{"formula": "Os lattice-matched in-plane to an Ru(0001) substrate", "xc": "RPBE", "remark": "the same calculation in r2SCAN+rVV10 missed its lab check on wetting", "energy per atom to add monolayer 1 from the unstrained bulk metal (negative if it wets) [eV]": 0.13, "energy per atom to add monolayer 2 from the unstrained bulk metal [eV]": -0.01, "energy per atom to add monolayer 3 from the unstrained bulk metal [eV]": 0.02, "change in surface energy from the first monolayer, against the bulk metal [J/m²]": 0.32, "binding energy per atom of the first monolayer against free atoms (positive if bound) [eV]": 7.46, "energy per atom to bury the first monolayer under the substrate's top layer [eV]": -0.16}
{"formula": "pseudomorphic Fe on Cu(111)", "xc": "r2SCAN+rVV10", "remark": "this method missed its lab check on wetting", "energy per atom to add monolayer 1 from the unstrained bulk metal (negative if it wets) [eV]": 0.54, "energy per atom to add monolayer 2 from the unstrained bulk metal [eV]": 0.02, "energy per atom to add monolayer 3 from the unstrained bulk metal [eV]": 0.07, "change in surface energy from the first monolayer, against the bulk metal [J/m²]": 1.58, "binding energy per atom of the first monolayer against free atoms (positive if bound) [eV]": 4.34, "energy per atom to bury the first monolayer under the substrate's top layer [eV]": -0.18}
{"formula": "Zn lattice-matched in-plane to an W(110) substrate", "xc": "DFT (PBEsol)", "remark": "the same calculation in r2SCAN+rVV10 missed its lab check on wetting", "energy per atom to add monolayer 1 from the unstrained bulk metal (negative if it wets) [eV]": -0.76, "energy per atom to add monolayer 2 from the unstrained bulk metal [eV]": -0.01, "energy per atom to add monolayer 3 from the unstrained bulk metal [eV]": 0.06, "change in surface energy from the first monolayer, against the bulk metal [J/m²]": -1.72, "binding energy per atom of the first monolayer against free atoms (positive if bound) [eV]": 2.34, "energy per atom to bury the first monolayer under the substrate's top layer [eV]": 1.60}
{"formula": "Re lattice-matched in-plane to an Nb(100) substrate", "xc": "RPBE", "remark": "the same calculation in r2SCAN+rVV10 missed its lab check on wetting", "energy per atom to add monolayer 1 from the unstrained bulk metal (negative if it wets) [eV]": 0.40, "energy per atom to add monolayer 2 from the unstrained bulk metal [eV]": 0.32, "energy per atom to add monolayer 3 from the unstrained bulk metal [eV]": 0.17, "change in surface energy from the first monolayer, against the bulk metal [J/m²]": 0.58, "binding energy per atom of the first monolayer against free atoms (positive if bound) [eV]": 6.64, "energy per atom to bury the first monolayer under the substrate's top layer [eV]": -0.72}
{"formula": "pseudomorphic Nb on Ag(100)", "xc": "DFT (PBEsol)", "remark": "the same calculation in r2SCAN+rVV10 missed its lab check on wetting", "energy per atom to add monolayer 1 from the unstrained bulk metal (negative if it wets) [eV]": 1.32, "energy per atom to add monolayer 2 from the unstrained bulk metal [eV]": -0.27, "energy per atom to add monolayer 3 from the unstrained bulk metal [eV]": 0.29, "change in surface energy from the first monolayer, against the bulk metal [J/m²]": 2.58, "energy per atom to bury the first monolayer under the substrate's top layer [eV]": -0.73}
{"formula": "W lattice-matched in-plane to an Pt(100) substrate", "xc": "r2SCAN+rVV10", "remark": "this method missed its lab check on wetting", "energy per atom to add monolayer 1 from the unstrained bulk metal (negative if it wets) [eV]": 0.71, "energy per atom to add monolayer 2 from the unstrained bulk metal [eV]": 0.02, "energy per atom to add monolayer 3 from the unstrained bulk metal [eV]": 0.56, "change in surface energy from the first monolayer, against the bulk metal [J/m²]": 1.47, "binding energy per atom of the first monolayer against free atoms (positive if bound) [eV]": 7.64, "energy per atom to bury the first monolayer under the substrate's top layer [eV]": -1.80}
{"formula": "pseudomorphic Ti on bare TiN(111), ending in Ti", "xc": "rev-vdW-DF2", "remark": "the same calculation in r2SCAN+rVV10 missed its lab check on wetting; the slab's magnetism may be an artefact", "energy per atom to add monolayer 1 from the unstrained bulk metal (negative if it wets) [eV]": -0.07, "energy per atom to add monolayer 2 from the unstrained bulk metal [eV]": -0.04, "energy per atom to add monolayer 3 from the unstrained bulk metal [eV]": 0.06, "change in surface energy from the first monolayer, against the bulk metal [J/m²]": -0.14, "binding energy per atom of the first monolayer against free atoms (positive if bound) [eV]": 5.45}
{"formula": "pseudomorphic Co on bare cubic TaN(100)", "xc": "rev-vdW-DF2", "remark": "the same calculation in r2SCAN+rVV10 missed its lab check on wetting; depends on the slab's thickness, as the crystal is unstable; a layer relaxed to another structure in this method; includes a change of the substrate itself; a soft, vacancy-free slab, unlike the real crystal; the slab's layers can slide, which moves energies by 0.2 eV", "energy per atom to add monolayer 1 from the unstrained bulk metal (negative if it wets) [eV]": 0.84, "energy per atom to add monolayer 2 from the unstrained bulk metal [eV]": -0.02, "change in surface energy from the first monolayer, against the bulk metal [J/m²]": 1.41, "binding energy per atom of the first monolayer against free atoms (positive if bound) [eV]": 4.33}
{"formula": "Pd lattice-matched in-plane to an Pt(111) substrate", "xc": "RPBE", "remark": "the same calculation in r2SCAN+rVV10 missed its lab check on wetting; this method wrongly makes the bulk metal magnetic", "energy per atom to add monolayer 1 from the unstrained bulk metal (negative if it wets) [eV]": -0.08, "energy per atom to add monolayer 2 from the unstrained bulk metal [eV]": -0.03, "energy per atom to add monolayer 3 from the unstrained bulk metal [eV]": 0.01, "change in surface energy from the first monolayer, against the bulk metal [J/m²]": -0.19}
{"formula": "pseudomorphic Fe on clean Ti-terminated TiN(111)", "xc": "RPBE", "remark": "the same calculation in r2SCAN+rVV10 missed its lab check on wetting; the slab's magnetism may be an artefact", "energy per atom to add monolayer 1 from the unstrained bulk metal (negative if it wets) [eV]": 0.30, "energy per atom to add monolayer 2 from the unstrained bulk metal [eV]": 0.16, "energy per atom to add monolayer 3 from the unstrained bulk metal [eV]": 0.41, "change in surface energy from the first monolayer, against the bulk metal [J/m²]": 0.63, "binding energy per atom of the first monolayer against free atoms (positive if bound) [eV]": 3.97}
{"formula": "pseudomorphic Os on Mg(0001)", "xc": "r2SCAN+rVV10", "remark": "this method missed its lab check on wetting", "energy per atom to add monolayer 1 from the unstrained bulk metal (negative if it wets) [eV]": 3.00, "energy per atom to add monolayer 2 from the unstrained bulk metal [eV]": 0.93, "energy per atom to add monolayer 3 from the unstrained bulk metal [eV]": 0.89, "change in surface energy from the first monolayer, against the bulk metal [J/m²]": 5.50, "binding energy per atom of the first monolayer against free atoms (positive if bound) [eV]": 5.56, "energy per atom to bury the first monolayer under the substrate's top layer [eV]": -1.48}
{"formula": "Ta lattice-matched in-plane to an Rh(111) substrate", "xc": "RPBE", "remark": "the same calculation in r2SCAN+rVV10 missed its lab check on wetting", "energy per atom to add monolayer 1 from the unstrained bulk metal (negative if it wets) [eV]": 0.27, "energy per atom to add monolayer 2 from the unstrained bulk metal [eV]": 0.26, "energy per atom to add monolayer 3 from the unstrained bulk metal [eV]": 0.47, "change in surface energy from the first monolayer, against the bulk metal [J/m²]": 0.66, "binding energy per atom of the first monolayer against free atoms (positive if bound) [eV]": 7.21, "energy per atom to bury the first monolayer under the substrate's top layer [eV]": -1.03}